{"compound": "Ca3LuNP2", "space_group": "Immm", "method": "PBEsol", "remark": "doubtful: the gap is so narrow that the bands may be inverted", "mean electron effective mass [m_e]": 0.20}